Computed values

We ran r2SCAN + SOC on tetragonal Be₅Te₃Se₂ [I4̄m2] and found that its S (undoped, τ ∝ 1/DOS, 900 K) is -111 μV K⁻¹.

When trigonal In₄Sb₂S₉ [P3̄c1] is calculated with HSE06 + SOC, the S (undoped, τ ∝ 1/DOS, 900 K) is -589 μV K⁻¹.

When hexagonal Na₃As [P6₃/mmc] is calculated with r2SCAN + SOC (remark: The undoped crystal's own electrons and holes change the coefficient by 10 μV/K or more up to 10¹⁸ per cm³ at 600 K and up to 10¹⁹ at 900 K, and the second set's often at heavier doping and lower temperature too. Those values, of which some even have their sign reversed, hang on the gap, and on giving electrons and holes the same relaxation time. r2SCAN usually makes a gap too narrow. HSE06 gives these bands a gap of 0.66 eV), the S (undoped, τ ∝ 1/DOS, 300 K) is -994 μV K⁻¹.

When rock-salt CaTe [Fm-3m] is calculated with HSE06 + SOC, the S (undoped, τ ∝ 1/DOS, 900 K) is -39 μV K⁻¹.

We ran HSE06 + SOC on orthorhombic BaLa₂TiN₄ [Cmcm] and found that its S (undoped, τ ∝ 1/DOS, 900 K) is -1104 μV K⁻¹.

When Li3P7 [P212121] is calculated with r2SCAN + SOC, the S (undoped, τ ∝ 1/DOS, 900 K) is 625 μV K⁻¹.

When orpiment (As₂S₃) is calculated with r2SCAN + SOC, the S (undoped, τ ∝ 1/DOS, 900 K) is 374 μV K⁻¹.

When orthorhombic IrGa₂ [Cmcm] is calculated with r2SCAN + SOC (remark: The undoped crystal's own electrons and holes change the coefficient by 10 μV/K or more up to 10²¹ per cm³ at 300 K, up to 10²¹ at 600 K and up to 10²¹ at 900 K, and the second set's often at heavier doping and lower temperature too. Those values hang on the overlap, and on giving electrons and holes the same relaxation time. HSE06 gives these bands no gap), the S (undoped, τ ∝ 1/DOS, 300 K) is 0 μV K⁻¹, the S (undoped, τ ∝ 1/DOS, 600 K) is 3 μV K⁻¹ and the S (undoped, τ ∝ 1/DOS, 900 K) is 7 μV K⁻¹.

When tetragonal Ti₃Pt₄Sb₄ [I4̄2m] is calculated with HSE06 + SOC, the S (undoped, τ ∝ 1/DOS, 600 K) is -251 μV K⁻¹ and the S (undoped, τ ∝ 1/DOS, 900 K) is -107 μV K⁻¹.

We ran r2SCAN + SOC on LiSr2Si3 [Fddd] (remark: The undoped crystal's own electrons and holes change the coefficient by 10 μV/K or more up to 10²⁰ per cm³ at 300 K, up to 10²⁰ at 600 K and up to 10²¹ at 900 K, and the second set's often at heavier doping and lower temperature too. Those values, of which some even have their sign reversed, hang on the gap, and on giving electrons and holes the same relaxation time. r2SCAN usually makes a gap too narrow) and found that its S (undoped, τ ∝ 1/DOS, 600 K) is 7 μV K⁻¹ and its S (undoped, τ ∝ 1/DOS, 900 K) is 5 μV K⁻¹.

When trigonal Bi₄GeTe₆S [P3̄m1] is calculated with r2SCAN + SOC (remark: The undoped crystal's own electrons and holes change the coefficient by 10 μV/K or more up to 10¹⁹ per cm³ at 300 K, up to 10²⁰ at 600 K and up to 10²⁰ at 900 K, and the second set's often at heavier doping and lower temperature too. Those values, of which some even have their sign reversed, hang on the gap, and on giving electrons and holes the same relaxation time. r2SCAN can close a real gap. HSE06 gives these bands a gap of 0.06 eV), the S (undoped, τ ∝ 1/DOS, 300 K) is -24 μV K⁻¹, the S (undoped, τ ∝ 1/DOS, 600 K) is -57 μV K⁻¹ and the S (undoped, τ ∝ 1/DOS, 900 K) is -59 μV K⁻¹.

When In4As3P [Pmm2] is calculated with HSE06 + SOC, the S (undoped, τ ∝ 1/DOS, 300 K) is -983 μV K⁻¹.